First-principles data

| compound | system | method | remark | change in the ferromagnetic slab's spin moment on coating [μB per molecule] |
|---|---|---|---|---|
| bare (0001)-oriented cobalt surface | ordered monolayer of the thiol C11H22S (R-SH → RS* + ½ H2, R = undec-10-enyl), 3.81 molecules per nm², 1 per cell | optB88-vdW on rev-vdW-DF2 geometries | not checked against measurements; uncertain by about 0.2 μB | -0.5 |
| bare Ni(111) | ordered monolayer of the sulfonic acid C12H26O3S (R-SO3H → RSO3* + ½ H2, R = dodecyl), 3.85 molecules per nm², 1 per cell | optB88-vdW on rev-vdW-DF2 geometries | not checked against measurements; uncertain by about 0.2 μB | 0.2 |